Simulation summary

HSE predicts that Hf2MnPt9 [P4/mmm] has an atomic volume of 15.7 Å³ per atom.
r²SCAN predicts that Sn$_2$AgAuNi [P3m1] has a density of states N(E) averaged over approximately E$_F$ ± 0.2 eV of 0.314 states/eV per atom.
HSE06+D3 predicts that CH$_4$N$_2$Te [Pnma] has a m$_e$* of 1.17 mₑ.
LDA predicts that CsCl-type MnNi (remark: doubtful: it includes the strain energy of another functional's geometry) has a ΔE$_f$ of 0.23 eV/atom.
HSE06+D3 gives C$_4$H$_5$ClN$_2$O$_4$ [P2$_1$/c] (under 1.5 GPa) a calculated VBM–CBM gap of 4.78 eV.
HSE gives Au$_2$AgCsSe$_2$ [C2/m] (under biaxial strain of +1.6% in the (001) plane, other dimensions fixed) a m$_e$* of 0.40 mₑ.
r²SCAN gives SnGe5Se5Te [P2/m] (at 1 GPa) a longest Te bond length in the first coordination shell of 2.907 angstrom and a volumetric change of -1.685 %.
GGA-PBEsol gives BiNiBaO$_6$ [P312] (in the BaPtBiO$_6$ lattice) (remark: doubtful: the average over energy may be far from the value at the Fermi level itself, and can even change the other way) a density of states N(E) averaged over approximately E$_F$ ± 0.2 eV of 0.942 states/eV per atom.
GGA-PBEsol predicts that Mn$_6$V$_5$Si [Cmmm] has an atomic volume of 11.4 Å³ per atom.
BEEF-vdW gives NbTiSrNaO$_6$ [F-43m] a ΔE$_f$ of -2.88 eV/atom.
GGA-PBEsol gives NaAlSe2 [I-42d] (+1.6% uniaxial strain along [110]) a m$_e$* of 0.21 mₑ.
GGA-PBEsol gives Gd$_6$As$_2$P$_3$Te [C2/m] (remark: without LO-TO splitting) a maximum zone-center phonon frequency (no LO-TO splitting) of 290 cm^-1.
rVV10 predicts that C$_5$H$_{10}$N$_{10}$O$_2$ [P-1] (under 1 GPa) (remark: doubtful) has a m$_e$* of 5.56 mₑ.
r2SCAN+D3(BJ) gives C$_{10}$H$_8$BI$_2$N$_2$ [P-1] a bulk modulus B of 10 GPa.
r2SCAN+D3(BJ) gives sodium hydrosulfide [P4/nmm] a calculated minimum direct band gap of 3.881 eV.
HSE gives In$_3$PBi$_2$ [P4/mmm] a calculated VBM–CBM gap of 0.00 eV.